Simulation summary

At the r²SCAN level, diamond (C) doped with beryllium to 10^19.3 cm⁻³ at a growth temperature of 1700 °C (remark: an upper limit) shows a log10 of the compensating charge concentration in cm⁻³ of 12.